{"compound": "intermetallic YbPd2Pt", "space_group": "P4/mmm", "system": "+1.6% biaxial strain in the (001) plane", "method": "LDA+SOC", "remark": "doubtful: the average over energy may be far from the value at the Fermi level itself, and can even change the other way", "electronic density of states near the Fermi level (within about 0.2 eV) [states/eV per atom]": 4.338}
{"compound": "Ti3Ta2NbGe4 (titanium tantalum niobium germanide)", "space_group": "Amm2", "system": "-2% biaxial strain in the (001) plane", "method": "DFT (PBEsol)", "electronic density of states near the Fermi level (within about 0.2 eV) [states/eV per atom]": 0.337, "energy relative to the unstrained structure [meV/atom]": 13.89, "average in-plane stress (tensile positive) [GPa]": -6.978}
{"compound": "intermetallic Cu4Ag3Sn3", "space_group": "P3m1", "system": "-3% biaxial strain in the (0001) plane", "method": "MS-PBEl", "electronic density of states near the Fermi level (within about 0.2 eV) [states/eV per atom]": 0.360}
{"compound": "intermetallic Ti2Sn", "space_group": "P63/mmc", "system": "-1.5% uniaxial strain along [11-20]", "method": "r2SCAN meta-GGA", "electronic density of states near the Fermi level (within about 0.2 eV) [states/eV per atom]": 0.479, "energy relative to the unstrained structure [meV/atom]": 2.249, "longitudinal stress in uniaxial tension (+) or compression (−) [GPa]": -2.605}